r²SCAN run on hexagonal Ti4SiC2As (space group P-6m2), (11-20) surface, 4.6 Å film finished: electronic DOS in a window of about ±0.2 eV centered on the Fermi energy = 0.414 states/eV per atom
r²SCAN run on trigonal discandium carbide (space group P-3m1), substitutional vanadium on the Sc site, 1 in 18 finished: electronic DOS in a window of about ±0.4 eV centered on the Fermi energy = 0.820 states/eV per atom
DD-RSH-CAM run on tetragonal Cs4TeHI (space group I4mm), V_Cs× defect (next to 2 H), 35-atom cell (remark: doubtful: the k-mesh, or the interpolation on it, may be too coarse) finished: computed widest DOS gap near the Fermi level EF = 2.946 eV
HSE06 run on Sn5Ge11 (space group P-4m2) finished: computed energy gap between occupied and unoccupied states = 0.000 eV